First-principles data

| crystal | case | theory | remark | result |
|---|---|---|---|---|
| β-Si₃N₄(0001) with 6.0 OH/nm² and 6.0 NH/nm² | reaction O-H* + Ru(EtCp)(NC4H4) → O-Ru(EtCp)* + pyrrole (Ru(EtCp)(NC4H4) = (ethylcyclopentadienyl)(pyrrolyl)ruthenium), cell footprint 1.50 nm² | rev-vdW-DF2//r2SCAN+rVV10 | not checked against measurements; the slab has a lower form | ΔE_rxn (separated reactants → adsorbed products) -0.14 eV; reaction energy from the separated reactants to the separated products 0.88 eV; desorption energy E_des of the gas-phase product 1.02 eV |
| the reaction CCHC* → CHC* + C* on Ru(0001) precovered with 3.9 CO per nm² | 1.02 nm² cell | RPBE//rev-vdW-DF2 | not checked against measurements | ΔE_rxn (species adsorbed separately) -0.07 eV |
| Ta(NH)Br(ads) → TaNBr(ads) + H(ads) on ε-TaN(10-11) (N termination) | - | rev-vdW-DF2 | this method puts whole depositions too far uphill | ΔE_rxn (species adsorbed separately) -0.70 eV |
| decomposition of chemisorbed or physisorbed H₂O to surface-bound OH and H on Al/Ni-terminated NiAl(110) | - | RPBE//rev-vdW-DF2 | not checked against measurements | ΔE_rxn (species adsorbed separately) -0.23 eV |
| pristine amorphous HfO₂ surface | etch step ClF3(g) → ClF (near the surface, with no covalent bond to it) + F (on 1 Hf) + F (on 1 O) (ClF3 breaking its Cl-F bond), simulation cell with a 1.19 nm² cross-section parallel to the surface | r2SCAN+rVV10 | not checked against measurements; one patch of a glass that a learned potential made | energy of reaction, separated reactants to product -2.34 eV |
| the reaction SiHI* → SiI* + H* on Si-terminated PtSi(011) (axes b < a < c) | - | RPBE//rev-vdW-DF2 | not checked against measurements | ΔE_rxn (species adsorbed separately) -0.52 eV |
| the reaction SiCl3CH3* → SiCl2CH3* + Cl* on Co/Si-terminated CoSi(100) | - | r2SCAN+rVV10//rev-vdW-DF2 | not checked against measurements; an adsorbed state has a lower form, perhaps behind a barrier; the slab's lower magnetic state isn't used | ΔE_rxn (species adsorbed separately) -0.95 eV |
| the reaction RuCl4* + H* → RuCl3* + HCl* on Ru/Si-terminated CsCl-type RuSi(110) | - | rev-vdW-DF2 | this method puts whole depositions too far uphill | ΔE_rxn (species adsorbed separately) 0.75 eV |
| the reaction AlH3Br* → AlH2Br* + H* on W(110) | - | optB88-vdW//rev-vdW-DF2 | this method puts whole depositions too far uphill | ΔE_rxn (species adsorbed separately) -0.19 eV |
| clean (111) facet of Cu | reaction [C4H10N]* + HfCl4 → Cl* + [C4H10N]HfCl3 at a full inhibitor layer of butylamine (bound by BuNH2 → C4H10N* + ½ H2; 6.1 per nm²), less one molecule per cell,, cell footprint 1.48 nm² | r2SCAN+rVV10 | not checked against measurements | ΔE_rxn (separated reactants → adsorbed products) -1.03 eV; reaction energy from the separated reactants to the separated products -0.25 eV |
| otherwise H-covered Si(001)-2×1 | reaction Ge2H6(g) → GeH3* + GeH3* (dissociative adsorption; GeH3 goes to the Si atom and GeH3 to the Ge atom) at the two atoms of one dimer (bare Si and bare Ge), 2.36 nm² cell | ωB97M-V//r2SCAN+rVV10 | not checked against measurements; other bonds change too; the product isn't quite the equation's | product energy referenced to the separated reactants -1.24 eV |
| the reaction Ni(CH2CHCH2)2* → Ni(CH2CHCH2)* + CH2CHCH2* on Ni(111) | - | optB88-vdW//rev-vdW-DF2 | this method puts whole depositions too far uphill | ΔE_rxn (species adsorbed separately) -0.21 eV |
| the reaction RuO(OH)* → RuO* + OH* on Al-terminated RuAl(100) | - | r2SCAN+rVV10//rev-vdW-DF2 | this method puts whole depositions too far uphill | ΔE_rxn (species adsorbed separately) 0.35 eV |
| reaction cyclo[C(CH2CH3)CH2CH2CHCH]* → EtCpH* + H* on Ir(211) | EtCpH: 1-ethylcyclopentadiene | r2SCAN+rVV10//rev-vdW-DF2 | not checked against measurements | ΔE_rxn (species adsorbed separately) -0.91 eV |
| OH/H-terminated Si(100)-(2×1) (one of each per dimer, all OH on the same side of the dimer row) | reaction BuSH → SBu* + H* (by S-H scission, opening one of the surface's Si-Si bonds; BuSH = butanethiol), cell footprint 1.18 nm² | optB88-vdW//r2SCAN+rVV10 | not checked against measurements | reaction energy from the separated reactants to the adsorbed products, with the surface annealed -0.54 eV |
| the reaction MoONCl3* → MoONCl2* + Cl* on Mo/N-terminated β-Mo2N(001) | - | optB88-vdW//rev-vdW-DF2 | this method puts whole depositions too far uphill | ΔE_rxn (species adsorbed separately) -1.43 eV |
| H-transfer step from adsorbed AlHCl to the Co(0001) surface, AlHCl* → AlCl* + H* | - | RPBE//rev-vdW-DF2 | this method puts whole depositions too far uphill | ΔE_rxn (species adsorbed separately) -0.99 eV |
| the reaction RhCp(CO)* → Rh(Cp)* + CO* on Al/Rh-terminated RhAl(110) | - | RPBE//rev-vdW-DF2 | this method puts whole depositions too far uphill | ΔE_rxn (species adsorbed separately) -0.23 eV |
| reaction Rh(EtCp)(chd)* + O* → Rh(EtCp)* + cyclo[CH(O)CHCH2CH2CHCH]* on Rh(211) | chd: 1,3-cyclohexadiene | rev-vdW-DF2 | this method puts whole depositions too far uphill | ΔE_rxn (species adsorbed separately) -0.39 eV |
| CH₂CH* dissociation into CH₂* and CH* on the Al/Co-terminated CoAl(110) surface | - | r2SCAN+rVV10//rev-vdW-DF2 | not checked against measurements; the slab's lower magnetic state isn't used | ΔE_rxn (species adsorbed separately) 0.03 eV |
| detachment of the C(CH₂)CHCHCHCHCH ring from Mo(cyclo[C(CH₂)CHCHCHCHCH])* on Mo(110), with both the ring and Mo remaining adsorbed | - | RPBE//rev-vdW-DF2 | this method puts whole depositions too far uphill | ΔE_rxn (species adsorbed separately) -0.16 eV |
| methylated amorphous SiO₂ with 2.8 × 10¹⁴ Si-CH₃/cm² and 1.4 × 10¹⁴ OH/cm² (SiOCH model) | reaction O-H* + SiMe3(OMe) → O-SiMe3* + MeOH (SiMe3(OMe) = methoxytrimethylsilane), cell footprint 1.45 nm² | ωB97M-V//r2SCAN+rVV10 | not checked against measurements; one patch of a glass that a learned potential made; the slab may have a lower form | ΔE_rxn (separated reactants → adsorbed products) -0.96 eV; reaction energy from the separated reactants to the separated products -0.48 eV; desorption energy E_des of the gas-phase product 0.48 eV |
| reaction SiClCH₃* → CH₃* + SiCl* on Ni-terminated δ-Ni₂Si(100) (axes b < a < c) | - | RPBE//rev-vdW-DF2 | not checked against measurements | ΔE_rxn (species adsorbed separately) 0.26 eV |
| α-AlF₃(01-12) with a single AlF₃ ad-unit | ligand transfer F* + SiCl4 → Cl* + SiFCl3, which hands Cl to the added Al atom (originally bonded to 5 F; already with 2 Cl in place of as many F), simulation cell with a 1.92 nm² cross-section parallel to the surface | rev-vdW-DF2//r2SCAN+rVV10 | not checked against measurements; other bonds change too | reaction energy with products still adsorbed, relative to the separated reactants -0.54 eV |
| reaction SiCl* → Cl* + Si* on Si-terminated MnP-type RhSi(011) (axes b < a < c) | - | optB88-vdW//rev-vdW-DF2 | not checked against measurements | ΔE_rxn (species adsorbed separately) -0.38 eV |
| model of the native oxide film on cobalt, wurtzite CoO(0001) with bridging OH at a surface density of 5.7 nm⁻² | reaction O-H* + HfCp(OMe)3 → O-Hf(OMe)3* + CpH (HfCp(OMe)3 = (cyclopentadienyl)trimethoxohafnium), cell footprint 1.40 nm² | HSE06-D3(BJ)//r2SCAN+rVV10 | not checked against measurements; other bonds change too | ΔE_rxn (separated reactants → adsorbed products) -2.10 eV; reaction energy from the separated reactants to the separated products -1.58 eV; desorption energy E_des of the gas-phase product 0.52 eV |
| the reaction SiHCl2* → SiCl2* + H* on Mo/Si-terminated tetragonal MoSi2(110) | - | RPBE//rev-vdW-DF2 | not checked against measurements | ΔE_rxn (species adsorbed separately) -0.07 eV |
| SiH₂F₂* → SiHF₂* + H* on the Si/Ti-terminated C54-TiSi₂(131) surface (lattice parameters a < b < c) | - | optB88-vdW//rev-vdW-DF2 | not checked against measurements | ΔE_rxn (species adsorbed separately) -0.46 eV |
| bare TiN(100) surface | reaction HfCl4 → HfCl3* + Cl* at a full inhibitor layer of bis(dimethylamino)dimethylsilane (bound by SiMe2(NMe2)2 → SiC4H12N* + C2H6N*; 1.1 per nm²), cell footprint 1.78 nm² | rev-vdW-DF2//r2SCAN+rVV10 | not checked against measurements; includes a rearrangement of the surface; its electronic state is in doubt; other bonds change too | ΔE_rxn (separated reactants → adsorbed products) -2.16 eV |
| elementary step *SiI₂CH₂CHCH₂ → *SiICH₂CHCH₂ + *I on the Ni/Si-terminated (010) facet of NiSi in the cell setting with b < a < c | - | RPBE//rev-vdW-DF2 | not checked against measurements | ΔE_rxn (species adsorbed separately) -0.22 eV |
| surface reaction SiIOCH₃_ads → CH₃O_ads + SiI_ads on NbSi₂(10-12), Si termination | - | r2SCAN+rVV10//rev-vdW-DF2 | not checked against measurements; the surface itself rearranges; a pose with a barely broken bond is lower | ΔE_rxn (species adsorbed separately) -0.83 eV |
| reaction Al(Cp)* → Al* + (Cp)* on Al-terminated Al3Ta(110) | - | r2SCAN+rVV10//rev-vdW-DF2 | this method puts whole depositions too far uphill | ΔE_rxn (species adsorbed separately) -0.07 eV |